DFT results

Q: What does TM give for a W atom occupying a Hf lattice site (WHf) in AlGe₄Hf₂ (space group #115) (on 1 of 8 sublattice sites)?
A: The N(E) within ~0.4 eV of EF is 0.285 states/eV per atom.

Q: What does HISS+SOC give for the (110) surface of TiIrZnGa (space group F-43m) (6.5 Å film)?
A: The calculated electronic band gap is 0.00 eV.